r2SCAN+U predicts that Sr2V3O8(OH) [P21/m, No. 11] has a ΔHf of -2.72 eV atom⁻¹.
HSEsol gives TlCu2S2 [I4/mmm] a magnetic moment of 0.00 μB/atom.